Calculated properties

Q: What does PBE+D4 give for a 2D form of Al4Ga2TeSe5?
A: The calculated band-gap energy is 2.04 eV.